Crystal  Case  Theory  Shortest silicon-molybdenum distance [Å]  QTAIM (Bader) atomic charge of the Si solute [e]  GB expansion along the plane normal, referenced to the clean GB [Å]
Si at the Σ3 (111) symmetric tilt boundary about [1-10] in bcc Mo  substituting for Mo, 2.91 solute atoms per nm²  r²SCAN  2.41  -0.61  -0.13